Simulation summary

Crystal	Space group	System	Theory	Volume [Å^3/atom]
Si₂GeO₆	C2	+1.2% biaxial strain in the (001) plane	PBEsol	13.3
FeB₂N₃	R32	-	rev-vdW-DF2	9.0
TaMoS3Se	P3m1	+2% biaxial strain in the (0001) plane	rev-vdW-DF2	20.1
ordered Sc₀.₁₂₅Al₀.₈₇₅N	Cm	-	PBEsol	10.9